Computed values

| Formula | Symmetry | Case | Functional | Remark | Result |
|---|---|---|---|---|---|
| monoclinic hafnium oxide | - | Zr–vacancy defect pair ($\mathrm{Zr_{Hf}}$–$\mathrm{V_{O}}$), q = -1, S = 1/2, 4-fold coordinated O site with a mean Hf–O distance of 2.20 Å, approximate C1 symmetry | r2SCAN on HSE06 geometries | - | total hafnium spin population 0.34 electrons; total oxygen spin population 0.28 electrons; total zirconium spin population 0.39 electrons |
| HfZrO4 | Pc | La on Zr's site next to Y on Hf's site, polar orthorhombic phase, Hf and Zr in alternate (001) planes, charge -1, spin 1/2, about C1 symmetry | HSE | this charge is never the stable one | total hafnium spin population -0.01 electrons; total lanthanum spin population 0.03 electrons; total oxygen spin population 0.99 electrons; total yttrium spin population 0.00 electrons; total zirconium spin population -0.02 electrons |
| hafnium silicate | I4$_1$/amd | La incorporated on the Hf sublattice ($\mathrm{La_{Hf}}$), Q = +1, S = 1, ~C1 | HSE | the defect's images may have set the spin's place | total hafnium spin population -0.04 electrons; total lanthanum spin population 0.01 electrons; total oxygen spin population 2.06 electrons; total silicon spin population -0.03 electrons |
| cubic yttrium oxide | Ia-3 | Hf–N defect pair ($\mathrm{Hf_{Y}}$–$\mathrm{N_{O}}$), q = -1, S = 1/2, 6-fold coordinated Y site with a mean O–Y distance of 2.28 Å, approximate C1 symmetry | PBEsol on HSE06 geometries | - | total hafnium spin population 0.01 electrons; total nitrogen spin population 0.00 electrons; total oxygen spin population 0.41 electrons; total yttrium spin population 0.59 electrons |